First-principles data

* ZB gallium monoarsenide, N in an interstitial position, charge -1, atom: As with 1 N at 1.84 Å and 3 Ga at 2.37 to 2.69 Å, 1.8 Å from the defect: PBEsol ΔSCF on r²SCAN geometries (remark: such values missed their lab check; one k-point can split like atoms by about 0.3 eV) As 3d XPS chemical shift relative to the defect-free host -0.70 eV